Simulation summary

| crystal | symmetry | system | theory | remark | ⟨σ∥⟩ (tension positive) [GPa] |
|---|---|---|---|---|---|
| thenardite (sodium sulfate) | Fddd, no. 70 | +3% biaxial strain in the (001) plane | DFT (r2SCAN) | - | 2.503 |
| monoclinic ordered GeS0.25Te0.75 | Pm, no. 6 | +4.5% biaxial strain in the (010) plane | rev-vdW-DF2 | - | 1.464 |
| Ti3GeO8 | Cm | +3% biaxial strain in the (100) plane, other dimensions held | DFT-PBEsol | - | 11.93 |
| monoclinic ordered TiTa0.5Nb1.5N3 | Cm, no. 8 | +2.4% biaxial strain in the (100) plane, other dimensions held | DFT-PBE | - | 14.52 |
| monoclinic ScIn2AlO6 | Cm, no. 8 | -2% biaxial strain in the (010) plane | DFT (LDA) | - | -7.030 |
| tetragonal lead titanate | - | -1% biaxial strain in the (001) plane | SCAN | - | -1.505 |
| C14 HfAl2 | P63/mmc, no. 194 | +3% biaxial strain in the (0001) plane, other dimensions held | DFT (r2SCAN) | - | 8.438 |
| orthorhombic In2NAs | Pmn21, no. 31 | +3.6% biaxial strain in the (001) plane, other dimensions held | DFT-PBE | - | 5.063 |
| monoclinic ordered Si0.5Ge2.5N4 | Pm, no. 6 | +1.6% biaxial strain in the (001) plane, other dimensions held | DFT (r2SCAN) | - | 7.457 |
| tetragonal ordered Sn0.2Si0.3Ge0.5 | I-4m2, no. 119 | -1.2% biaxial strain in the (001) plane | DFT-PBEsol | - | -1.485 |
| triclinic ordered MgSn0.25Ge0.25Si0.5O3 | P1, no. 1 | +2% biaxial strain in the (100) plane, other dimensions held | rigid-ion Morse (force field) | doubtful: it relaxed to a cell whose proportions differ from the given one's by over 8% | 3.031 |
| frankdicksonite (barium fluoride) | - | -3% biaxial strain in the (110) plane | DFT-PBE | - | -2.962 |
| orthorhombic strontium hafnate | Pnma, no. 62 | +3.6% biaxial strain in the (001) plane, other dimensions held | DFT-PBEsol | - | 11.68 |
| orthorhombic In2O3 (indium oxide) | Pbcn, no. 60 | -1.5% biaxial strain in the (100) plane, other dimensions held | DFT-PBE | - | -5.815 |
| hexagonal TaVN2 | P-6m2, no. 187 | +2.4% biaxial strain in the (10-10) plane | DFT-PBE | - | 16.74 |
| R-Nb2O5 | C2/m | +2% biaxial strain in the (001) plane | DFT-PBE | - | 7.342 |
| trigonal Sb2STe2 | P3m1, no. 156 | -3.6% biaxial strain in the (0001) plane, other dimensions held | PBE+D3(BJ) | - | -4.625 |
| filled skutterudite LaFe4P12 | - | +0.75% biaxial strain in the (001) plane | r²SCAN+rVV10 | - | 2.871 |
| orthorhombic Au2Cu2In3Sn | Pmm2, no. 25 | +2% biaxial strain in the (010) plane, other dimensions held | DFT (r2SCAN) | - | 3.004 |
| Ag3Zn3CdSn | Pmm2 | -0.8% biaxial strain in the (100) plane | DFT-PBEsol | - | -0.757 |
| monoclinic Cd3In2SiO8 | Cm, no. 8 | +2% biaxial strain in the (100) plane, other dimensions held | DFT-PBE | - | 4.215 |
| monoclinic Pb2CGe | Cm, no. 8 | -3% biaxial strain in the (100) plane | DFT-PBEsol | - | -2.813 |
| SnWO5 | Pm | -1.5% biaxial strain in the (001) plane | DFT-PBEsol | - | -4.617 |
| monoclinic GeSiN2O | Cm, no. 8 | +3% biaxial strain in the (001) plane, other dimensions held | DFT-PBE | - | 8.793 |